Calculations on FeY2C [Immm] with HSE06 hybrid DFT yield a calculated band gap of 0.00 eV.